With r2SCAN meta-GGA, we obtain for InCuBi (space group F-43m, #216) a unit cell dimension a of 6.575 Å, a crystallographic density D<sub>x</sub> of 9.051 g/cc, an average nearest-neighbour interatomic distance of 2.847 Å and a Bi–neighbour distance averaged over the 4 closest atoms of 2.847 Å.

With TM, we obtain for MoRh2Al (space group P4/mmm) a density of states N(E) averaged over approximately E<sub>F</sub> ± 0.4 eV of 0.453 states/eV per atom.

Calculations on TiCo<sub>2</sub>Al<sub>2</sub> (space group I4/mmm, #139) with PBEsol+DMFT yield a largest local d moment surviving at long times in the paramagnet of 0.559 μB and an instantaneous d-shell moment (maximum over sites) of 1.659 μB.

Calculations on Sc<sub>2</sub>BiS (space group R-3m, #166) with MACE-MPA-0 (machine-learned potential) yield a c<sub>44</sub> of 55.43 GPa, a Voigt-Reuss-Hill Poisson ratio ν<sub>VRH</sub> of 0.293, a longitudinal sound velocity v<sub>l</sub> (polycrystalline) of 4.461 km/s, a v<sub>t</sub> (polycrystal) of 2.415 km/s and a θ<sub>D</sub> from elastic constants of 286.7 K.

With r2SCAN meta-GGA, we obtain for a neutral V vacancy in SrBiVO5 (space group P-1) (32-atom cell) a net μ<sub>spin</sub> per cell of 1 μB and a largest single-site spin moment (m<sub>max</sub>) of 0.322 μB.

Calculations on Cs<sub>Ba</sub> in Ba<sub>3</sub>NiO<sub>4</sub> (space group R-3c, #167) (1 in 12) with r2SCAN+rVV10 yield a ΔE<sub>sub</sub> of 3.37 eV.

With LC-ωPBE, we obtain for GaAl<sub>3</sub>P<sub>2</sub>As<sub>2</sub> (space group Amm2, #38) a computed band gap of 6.19 eV.

With r2SCANh, we obtain for CuAsF<sub>5</sub> (space group C2/c, #15) a net μ<sub>spin</sub> per cell of 4 μB and a largest single-site spin moment (m<sub>max</sub>) of 0.815 μB.

With r2SCAN+SOC, we obtain for the (001) surface plane of PdTeI (space group P4<sub>2</sub>/mmc, #131) (5.6 Å film) a density of states N(E) averaged over approximately E<sub>F</sub> ± 0.2 eV of 0.667 states/eV per atom.

With HSE06 hybrid DFT, we obtain for the (001) surface plane of Ti<sub>4</sub>Pd<sub>4</sub>Zn (space group I4/mmm, #139) (7.6 Å film) (remark: doubtful: it includes the strain energy of another functional's geometry) a surface energy γ of 1.89 J/m².

Calculations on the (11-20) surface plane of PtNiF<sub>2</sub> (space group R-3m, #166) (4.2 Å film) with DFT (PBEsol) (remark: doubtful) yield a spin polarization near E<sub>F</sub> of -52.45 %.

With r2SCAN+rVV10, we obtain for Zn<sub>Mg</sub> in Rb<sub>2</sub>MgMnF<sub>6</sub> (space group P4/mmm, #123) (1 in 4) (remark: not the ground state) a computed widest band gap in the vicinity of the Fermi level of 2.993 eV and a computed HOMO-LUMO gap of 2.993 eV.

With optB88-vdW, we obtain for Bi<sub>Te</sub> (next to 4 Cd) in Cd<sub>3</sub>Hg<sub>2</sub>Se<sub>2</sub>Te<sub>3</sub> (space group Cm, #8) (1 in 9) a computed HOMO-LUMO gap of 0.000 eV.

Calculations on the (010) surface plane of NbMo<sub>4</sub> (space group Fmmm, #69) (6.7 Å film) with r2SCAN meta-GGA yield a density of states N(E) averaged over approximately E<sub>F</sub> ± 0.2 eV of 0.891 states/eV per atom.

Calculations on Cd<sub>Cu</sub> (next to 8 Au and 4 Zn) in Au<sub>4</sub>Cu<sub>3</sub>Zn (space group C2/m, #12) (1 in 12) with DFT (PBEsol) yield a density of states N(E) averaged over approximately E<sub>F</sub> ± 0.4 eV of 0.306 states/eV per atom.

With r2SCAN meta-GGA, we obtain for Ga<sub>Zn</sub> in LaAu<sub>4</sub>ZnAl<sub>2</sub> (space group R-3m, #166) (1 in 4) a density of states N(E) averaged over approximately E<sub>F</sub> ± 0.4 eV of 0.385 states/eV per atom.

With DD-PBE0, we obtain for a neutral U-on-Cd antisite in UCdO4 (space group Cmmm) (24-atom cell) a computed HOMO-LUMO gap of 0.668 eV, a net μ<sub>spin</sub> per cell of 4 μB and a largest single-site spin moment (m<sub>max</sub>) of 1.082 μB.

With DFT (PBEsol), we obtain for As<sub>P</sub> in cobalt(III) phosphate (space group Pnma, #62) (25% As) (remark: not the ground state; doubtful: the moment doesn't fit the electron count, so bands are partly filled on this k-mesh) a net μ<sub>spin</sub> per cell of 15.87 μB and a largest single-site spin moment (m<sub>max</sub>) of 2.874 μB.

With r2SCAN+SOC, we obtain for neutral Cu<sub>i</sub> in PtAu<sub>2</sub>Cu<sub>4</sub> (space group I4/mmm, #139) (28-atom cell, from the pure elements) (remark: doubtful: it includes the strain energy of another functional's geometry) a defect formation energy of -0.40 eV.

Calculations on the (001) surface plane of GeSi<sub>5</sub> (space group P2/c, #13) (12.3 Å film, hydrogen-capped) with DFT (PBEsol) yield a conduction band minimum below the vacuum level of 3.94 eV.

With N12, we obtain for the (110) surface plane of NaBi<sub>3</sub>O<sub>4</sub>Br<sub>2</sub> (space group Amm2, #38) (5.9 Å film) (remark: doubtful: it includes the strain energy of another functional's geometry) a surface energy γ of 0.47 J/m².

With PET-OMat-S (machine-learned potential), we obtain for CrV<sub>2</sub>MoN<sub>4</sub> (space group P3m1, #156) a bulk modulus B of 350 GPa.

With PET-MAD-S 1.6 (machine-learned potential), we obtain for a neutral Ge vacancy in Pd4Ga3Ge (space group R3) (32-atom cell, from the pure elements) a defect formation energy of 0.53 eV.

With r2SCAN meta-GGA, we obtain for neutral V<sub>B</sub> (next to 1 B) in W<sub>3</sub>RhB<sub>3</sub> (space group Cmcm, #63) (42-atom cell) a mean outward NN displacement Δr around the defect of -0.042 Å and a maximum host-atom displacement of 0.141 Å.